Simulation summary

orthorhombic GaAlSeS$_2$ (Imm2) / HSE06+D3 / computed minimum direct band gap: 3.67 eV / density: 3.41 g/cm3 / energy relative to competing phases: 72 meV/atom
orthorhombic Na$_2$AuP (Cmcm) / HSE06 / computed minimum direct band gap: 0.83 eV
ZrB2O4F2 (Amm2) / HSE06 / computed minimum direct band gap: 5.51 eV / density: 2.60 g/cm3 / energy relative to competing phases: 49 meV/atom
rhombohedral ScInS$_2$ (R$\bar{3}$m) / HSE06 / computed minimum direct band gap: 2.12 eV